Computed values

We ran r2SCAN+rVV10 on wurtzite GaN co-doped with Be (4.17% of cation sites) and Si (4.17% of cation sites) (fully relaxed, single Ga44Be2Si2N48 SQS) and found that its mean Born effective charge of Ga (perpendicular to c) is 2.63 e, its mean Born effective charge of Ga (along c) is 2.76 e, its mean Born effective charge of Be (perpendicular to c) is 1.85 e, its mean Born effective charge of Be (along c) is 1.97 e, its mean Born effective charge of Si (perpendicular to c) is 3.11 e and its mean Born effective charge of Si (along c) is 3.20 e.